DFT results

[DD-r²SCAN] ordered Hf0.5Zr0.5O2 [Pc, no. 7], Mn substituting for Hf, an ordered alloy, in its lowest form at each charge (remark: not checked against measurements): E(1-/0) - E_VBM = 2.09 eV, pressure coefficient of the (0/-1) charge transition level with respect to the valence band edge = 9 meV/GPa, pressure coefficient of the energy separation from the (0/-1) level up to the CBM = 4 meV/GPa
[r²SCAN+rVV10] α-cristobalite SiO2(101) with 4.9 Si-CH3 per nm², band of the symmetric C-H stretch of CH3 bonded to Si (8 modes per cell), 1.6 nm² cell (remark: not checked against measurements): infrared intensity I⊥ (per cell, field perpendicular to the surface plane) = 11 km/mol
[RPBE//rev-vdW-DF2] chd adsorbed on Si-terminated C49-TiSi2(021) (axes a < c < b), chd: 1,3-cyclohexadiene (remark: the same calculation in rev-vdW-DF2 missed its lab check): E_ads (negative if bound) = 0.01 eV, energy of formation from CH4(g) and H2(g) = 7.27 eV
[r²SCAN+rVV10] PH3 on the unpassivated (10-10) face of wurtzite ZnO, coverage 0.75 per nm², intact: total Bader charge summed over the adsorbate atoms, net of nuclear charge = 0.19 e, vacuum energy level shift on adsorption = -0.63 eV
[DLPNO-CCSD(T)/CBS//B3LYP-D4 plus ωB97M-V/SMD solvation] hydrolysis of the Si–Ge bond in the SiGe cluster model SiH2F-GeH3 by H2O in aqueous solution, 3 further explicit waters, in pure water, associative path (remark: this method missed its lab check; in ωB97M-V/SMD it lies below a neighboring minimum, so is no barrier from that side): Gibbs free energy of the first transition state (Si-O bond formation and 2 H transfers) relative to the separated reactants at 25 °C = 83.8 kJ mol⁻¹
[B2GP-PLYP-D3(BJ)//ωB97X-D3(BJ)] gas-phase dissociation APTES → CH3CH2OSi(CH2CH2CH2)(OCH2CH3)2 + NH2, parent molecule: (3-aminopropyl)triethoxysilane (remark: not checked against measurements): bond dissociation energy (BDE) at 0 K = 3.54 eV
[r²SCAN+rVV10] 1,3-dimethylimidazol-2-ylidene adsorbed on W(110), with half a layer of O in threefold hollows (2×1), coverage 0.88 per nm², intact: shortest bond from adsorbate C to surface W = 2.29 Å, largest change in C-H bond length on adsorption = 0.020 Å, largest change in C-N bond length on adsorption = 0.015 Å
[r²SCAN+rVV10] BuPO3H2 adsorbed on TiN(111), with a full layer of O in the places of the next N, and H on one O in three, coverage 0.62 per nm², intact (remark: an idealized termination): closest H···O hydrogen-bonding contact, surface O-H as donor = 1.44 Å, largest change in O-H bond length on adsorption = 0.046 Å, largest change in P-O bond length on adsorption = -0.027 Å